{"formula": "Al-terminated θ-CuAl2(110) with 4.3 Cl atoms per nm², deposited at random and annealed", "case": "mean of 2 samples, cut with its top layer 1.35 Å above the next (Al) layer, termination variant 1, 163 Å² surface cell", "xc": "DFT (r2SCAN)", "remark": "not checked against measurements", "k∥-conserving fraction of electron reflection": 0.56, "proportion of electrons scattered into another band on reflection": 0.40}
{"formula": "single Si atom adsorbed on the fcc Ir(111) surface in each periodic cell", "case": "in-plane cell area 102 Å²", "xc": "DFT (r2SCAN)", "remark": "not checked against measurements", "k∥-conserving fraction of electron reflection": 0.66, "proportion of electrons scattered into another band on reflection": 0.42}
{"formula": "bcc W(100) with one adsorbed Ru atom per cell", "case": "161 Å² surface cell", "xc": "DFT (r2SCAN)", "remark": "not checked against measurements; the bare face reconstructs in this cell", "k∥-conserving fraction of electron reflection": 0.69, "proportion of electrons scattered into another band on reflection": 0.37}
{"formula": "Al-terminated CsCl-type NiAl(100) with 3.8 Cl atoms per nm², deposited at random and annealed", "case": "configurational average (2 samples), supercell area A = 131 Å²", "xc": "DFT (r2SCAN)", "remark": "not checked against measurements", "k∥-conserving fraction of electron reflection": 0.58, "proportion of electrons scattered into another band on reflection": 0.03}
{"formula": "CsCl-type RhAl(110) with one surface Al vacancy per cell", "case": "in-plane cell area 100 Å²", "xc": "DFT (r2SCAN)", "remark": "not checked against measurements; a wider cell would probably scatter more", "k∥-conserving fraction of electron reflection": 0.85, "proportion of electrons scattered into another band on reflection": 0.11}
{"formula": "N/NiSi(001) (MnP type, Si termination, 1 adatom/cell)", "case": "termination whose next layer down is (Ni) at a depth of 0.59 Å, periodic surface cell of 103 Å²", "xc": "DFT (r2SCAN)", "remark": "not checked against measurements; the bare face reconstructs in this cell", "k∥-conserving fraction of electron reflection": 0.48, "proportion of electrons scattered into another band on reflection": 0.38}